Computed values

1. Mn2IrN (P-6m2): r2SCAN meta-GGA average Fermi velocity 3.081 10⁵ m/s
2. CoMoTiV (F-43m, No. 216): DFT-LDA (remark: doubtful) average Fermi velocity 2.419 10⁵ m/s
3. AgAlAu2 (P4/mmm, No. 123): AM05 (remark: doubtful) average Fermi velocity 9.929 10⁵ m/s
4. AgBiSn (I4mm, No. 107): DFT-LDA (remark: doubtful) average Fermi velocity 8.106 10⁵ m/s
5. Sr2AgGa (P4/mmm): GGA-PBEsol (remark: doubtful) average Fermi velocity 4.181 10⁵ m/s
6. CdLi2Sb (Fm-3m, No. 225): r2SCAN meta-GGA (remark: doubtful) average Fermi velocity 9.910 10⁵ m/s
7. BaGeRhSr (R3m, No. 160): GGA-PBEsol (remark: doubtful) average Fermi velocity 2.038 10⁵ m/s
8. PdV (P4/nmm, No. 129): HISS (remark: doubtful) average Fermi velocity 3.018 10⁵ m/s
9. BaBi3 (Pm-3m, No. 221): vdW-DF3-opt2 (remark: doubtful) average Fermi velocity 7.149 10⁵ m/s
10. Pd2AsTe (P-6m2): HSE06 hybrid DFT (remark: doubtful) average Fermi velocity 6.891 10⁵ m/s
11. IrRuScZr (F-43m, No. 216): optB88-vdW (remark: doubtful) average Fermi velocity 3.494 10⁵ m/s
12. TiNbMnRu (P4mm): HSE06 hybrid DFT (remark: doubtful) average Fermi velocity 5.503 10⁵ m/s